- amorphous indium-zinc oxide (2:1 In:Zn), In atom (neighbours O at 2.06, 2.12, 2.16, 2.29 and 2.38 Å; H at 1.87 Å; nearest metal In at 3.23 Å; 1.87 Å from the defect) at an O vacancy holding one H (charge +1; as H on metal; the missing O was bonded to 4 In; nearest metals In at 1.9 Å, In at 2.1 Å, In at 2.4 Å, In at 2.6 Å and In at 3.3 Å): HSE06 on r2SCAN geometries (remark: such values missed their lab check, which had only other elements; a learned potential made the glass) quadrupole coupling constant C_Q of ¹¹⁵In -223 MHz, EFG tensor asymmetry 0.45
- amorphous In-Zn oxide (In:Zn = 5:1), In atom (bonded to 5 O; 3.04 Å from the defect) at interstitial H (charge +1; as a hydroxyl; nearest metals In at 2.6 Å, In at 2.7 Å, In at 2.8 Å, In at 2.9 Å and In at 3.0 Å): r2SCAN meta-GGA (remark: such values missed their lab check, which had only other elements; a learned potential made the glass) quadrupole coupling constant C_Q of ¹¹⁵In 170 MHz, EFG tensor asymmetry 0.32
- amorphous indium-gallium oxide (2:1 In:Ga), In atom (bonded to 5 O; 3.40 Å from the defect) at an O vacancy holding one H (charge +1; as H on metal; the missing O was bonded to 2 In and 1 Ga; nearest metals Ga at 2.0 Å, In at 2.1 Å, In at 2.2 Å, In at 3.4 Å and In at 3.6 Å): r2SCAN meta-GGA (remark: such values missed their lab check, which had only other elements; a learned potential made the glass; includes a lasting rearrangement of the glass) quadrupole coupling constant C_Q of ¹¹⁵In 284 MHz, EFG tensor asymmetry 0.14
- a-InGaZnO (In:Ga:Zn = 4:1:1), In atom (bonded to 6 O at 2.09 to 2.24 Å), quenched structure 6, no defects: r2SCAN meta-GGA (remark: such values missed their lab check, which had only other elements; a learned potential made the glass) quadrupole coupling constant C_Q of ¹¹⁵In 74 MHz, EFG tensor asymmetry 0.83
- In2O3 in the amorphous state, In atom (bonded to 5 O; 3.97 Å from the defect) at an O vacancy (charge 0; the missing O was bonded to 4 In; nearest metals In at 1.8 Å, In at 1.9 Å, In at 2.2 Å, In at 2.9 Å and In at 3.5 Å): r2SCAN meta-GGA (remark: such values missed their lab check, which had only other elements; a learned potential made the glass; it may ionize in a larger cell; the sign means little, as η is near 1) quadrupole coupling constant C_Q of ¹¹⁵In 113 MHz, EFG tensor asymmetry 0.98
- amorphous indium-gallium oxide (1:1 In:Ga), In atom (bonded to 5 O at 2.03 to 2.32 Å) (the higher in coupling of 2 such), quenched structure 7, no defects: HSE06 on r2SCAN geometries (remark: such values missed their lab check, which had only other elements; a learned potential made the glass) quadrupole coupling constant C_Q of ¹¹⁵In 175 MHz
- amorphous indium-gallium oxide (3:1 In:Ga), In atom (bonded to 7 O at 2.14 to 2.40 Å), quenched structure 5, no defects: r2SCAN meta-GGA (remark: such values missed their lab check, which had only other elements; a learned potential made the glass) quadrupole coupling constant C_Q of ¹¹⁵In -191 MHz, EFG tensor asymmetry 0.49
- a-InGaZnO (In:Ga:Zn = 3:2:1), In atom (bonded to 6 O; 2.74 Å from the defect) at interstitial H (charge -1; as a hydroxyl; nearest metals Ga at 2.4 Å, Ga at 2.5 Å, Zn at 2.5 Å, In at 2.7 Å and In at 2.7 Å): LAK on r2SCAN geometries (remark: such values missed their lab check, which had only other elements; a learned potential made the glass; it may ionize in a larger cell; metals trap two of the electrons, and in HSE06 such forms are almost never as stable as charge +1) quadrupole coupling constant C_Q of ¹¹⁵In 154 MHz
- melt-quenched amorphous InGaZnO4 (quench rate 270 K/ps), In atom (bonded to 5 O; 3.80 Å from the defect) at an O vacancy with one H 2.3 Å away (charge -1; as H on metal; the missing O was bonded to 2 In and 2 Zn; the metals nearest to the vacant site are Zn at 1.6 Å, In at 1.8 Å, Zn at 1.9 Å, In at 2.3 Å and Ga at 3.4 Å): HSE06 on r2SCAN geometries (remark: such values missed their lab check, which had only other elements; a learned potential made the glass; it may ionize in a larger cell; metals trap two of the electrons, and in HSE06 such forms are almost never as stable as charge +1) quadrupole coupling constant C_Q of ¹¹⁵In 330 MHz
- amorphous indium-zinc oxide (1:3 In:Zn), In atom (bonded to 6 O at 2.12 to 2.37 Å), quenched structure 5, no defects: r2SCAN meta-GGA (remark: such values missed their lab check, which had only other elements; a learned potential made the glass) quadrupole coupling constant C_Q of ¹¹⁵In 133 MHz, EFG tensor asymmetry 0.61
- amorphous indium-zinc oxide (1:1 In:Zn), In atom (bonded to 5 O at 2.06 to 2.24 Å), quenched structure 5, no defects: r2SCAN meta-GGA (remark: such values missed their lab check, which had only other elements; a learned potential made the glass) quadrupole coupling constant C_Q of ¹¹⁵In -139 MHz, EFG tensor asymmetry 0.77
- a-InGaZnO (In:Ga:Zn = 3:1:1), In atom (bonded to 5 O and 1 H; to 5 O without the defect; 2.44 Å from the defect) at an O vacancy with one H 2.7 Å away (charge -1; as H on metal; the missing O was bonded to 4 In; the metals nearest to the vacant site are In at 1.9 Å, In at 2.3 Å, In at 2.6 Å, In at 2.7 Å and In at 2.8 Å): LAK on r2SCAN geometries (remark: such values missed their lab check, which had only other elements; a learned potential made the glass; it may ionize in a larger cell; metals trap two of the electrons, and in HSE06 such forms are almost never as stable as charge +1) quadrupole coupling constant C_Q of ¹¹⁵In -181 MHz
- a-InGaZnO (In:Ga:Zn = 2:3:1), In atom (bonded to 6 O at 2.10 to 2.47 Å), quenched structure 3, no defects: r2SCAN meta-GGA (remark: such values missed their lab check, which had only other elements; a learned potential made the glass; the sign means little, as η is near 1) quadrupole coupling constant C_Q of ¹¹⁵In -287 MHz, EFG tensor asymmetry 0.98